First-principles data

compound; symmetry; system; theory; remark; result
diffusion of subsurface O toward the stepped Ru(10-15) surface; -; weakest-bound of 15 O adatoms per supercell (14.8 atoms/nm²), from its preferred site 2.15 to 4.3 Å below the surface to its preferred subsurface site in the top 2.15 Å, others still adsorbed; r2SCAN+rVV10 on rescaled rev-vdW-DF2 geometries; not checked against measurements; energy barrier for the entire pathway, neglecting zero-point vibrational energy 1.54 eV
NbC; Fm-3m; interstitial Mg; optB86b-vdW on r2SCAN geometries; not checked against measurements; E_sol(Mg) vs. bulk Mg 8.49 eV